DFT results

Task: estimate the DFT (LDA) result for the (11-20) surface plane of GeSnSSe (R3m) (film thickness 8.0 Å).
Answer: electron affinity 4.11 eV

Task: estimate the DFT-r2SCAN result for the (101) surface of tetragonal TlInSe2 (I4/mcm) (10.4 Å film).
Answer: electron affinity 3.42 eV

Q: What does LAK give for a 2D sheet of In4TeSe2S (remark: doubtful)?
A: The electron affinity is 4.09 eV.

Q: What does DFT-r2SCAN give for a neutral vacant W site in a sheet of WSSe (periodic cell with 36 atoms) (remark: doubtful)?
A: The electron affinity is 4.89 eV.

Q: What does DFT-HSE06 give for the (11-20) surface plane of Sn2SbCl (R-3m) (film thickness 4.5 Å)?
A: The electron affinity is 3.74 eV.

Task: estimate the DFT-HSE06 result for the (010) surface of YSc2N3 (Immm) (7.0 Å film).
Answer: electron affinity 2.66 eV

Task: estimate the DFT-PBEsol result for a (11-20) slab of SrRbCO3F (about 8 Å thick, with selenium in place of the outermost oxygen).
Answer: electron affinity 2.25 eV

Q: What does DFT-PBEsol give for the (010) surface plane of AlGa3P2As2 (Cm) (film thickness 7.9 Å)?
A: The electron affinity is 4.20 eV.

Task: estimate the DFT-PBEsol result for a (001) film of MgTe (about 12 Å thick).
Answer: electron affinity 4.37 eV

Task: estimate the PBE+D3(BJ) result for a sheet of HfZrS6 (Pm) (1 layer) (remark: doubtful).
Answer: electron affinity 4.93 eV

Task: estimate the DFT-PBE result for the (0001) surface plane of InGaO3 (R-3) (film thickness 9.4 Å).
Answer: electron affinity 4.58 eV

Task: estimate the DFT (LDA) result for a 2D sheet of ordered W0.5Mo0.5S2 (Pmmn) (thickness of 2 layers).
Answer: electron affinity 4.31 eV

Q: What does DFT (LDA) give for the (010) surface plane of GeSi2N4 (P2_1/m) (film thickness 4.4 Å)?
A: The electron affinity is 5.50 eV.

Task: estimate the HSE06@PBE result for the (010) surface plane of ferroelectric NaNO2 (film thickness 13.5 Å).
Answer: electron affinity 3.71 eV

Task: estimate the DFT-PBEsol result for the (11-20) surface plane of AlGaIn3P5 (R3m) (film thickness 6.1 Å).
Answer: electron affinity 4.83 eV

Task: estimate the revPBE result for a 2D sheet of W3S5Te (Cm) (thickness of 2 layers) (remark: doubtful).
Answer: electron affinity 3.15 eV

Q: What does DFT (LDA) give for the (11-20) surface plane of InBP2 (R3m) (film thickness 3.6 Å)?
A: The electron affinity is 4.42 eV.

Task: estimate the r²SCAN+D3(BJ) result for a 2D sheet of beta-H2CdO2 (number of layers: 1).
Answer: electron affinity 1.77 eV

Q: What does DFT-PBEsol give for the (110) surface plane of Sn2F3I (Cmcm) (film thickness 12.2 Å)?
A: The electron affinity is 2.73 eV.

Task: estimate the DFT-PBE result for a 2D sheet of ordered Hf0.5Ti0.5S2 (C2/c) (thickness of 2 layers).
Answer: electron affinity 5.71 eV

Q: What does HSE06@PBE give for a 2D sheet of GaTeCl (Pnnm) (number of layers: 1)?
A: The electron affinity is 3.84 eV.

Q: What does PBE+D3 give for the (11-20) surface plane of ordered Ga0.5Al0.5P (R3m) (film thickness 7.8 Å)?
A: The electron affinity is 4.22 eV.

Q: What does DFT-r2SCAN give for the (001) surface plane of BiGaRu2 (P2_1) (film thickness 5.1 Å)?
A: The electron affinity is 4.10 eV.

Task: estimate the DFT-PBEsol result for the (010) surface plane of Ge2N2O (Cmc2_1) (film thickness 8.8 Å).
Answer: electron affinity 5.10 eV

Q: What does rev-vdW-DF2 give for a 2D sheet of ordered Sb2S1.5Se1.5 (Pmc2_1) (number of layers: 1) (remark: doubtful)?
A: The electron affinity is 4.66 eV.

Task: estimate the DFT-PBE result for the (001) surface plane of ordered Si0.5Ge0.5 (Pmma) (hydrogen-terminated film, 11.2 Å thick).
Answer: electron affinity 3.66 eV

Q: What does PW91 give for the (100) surface plane of orthorhombic MgGeN2 (film thickness 8.3 Å)?
A: The electron affinity is 3.26 eV.

Task: estimate the DFT-r2SCAN result for a sheet of V2MoO8 (remark: doubtful).
Answer: electron affinity 7.15 eV

Task: estimate the RPBE result for the (0001) surface plane of β-Si3N4 (P6_3/m) (film thickness 7.2 Å).
Answer: electron affinity 3.61 eV
Experimentally, Si3N4 (amorphous) has an electron affinity of 2.1 eV.

Q: What does DFT-r2SCAN give for the (10-10) surface of wurtzite CuCl (P63mc) (13.2 Å film) (remark: doubtful: the cells may differ in a second way, such as a distortion that only some of them made, so their differences needn't come from the stated change)?
A: The electron affinity is 4.00 eV.

Task: estimate the HSE06@PBE result for a sheet of BiSbTe3 (R3m) (1 layer) (remark: doubtful).
Answer: electron affinity 4.07 eV

Task: estimate the r²SCAN+rVV10 result for a 2D sheet of Bi5SbSeTe8 (Cm) (thickness of 2 layers).
Answer: electron affinity 4.47 eV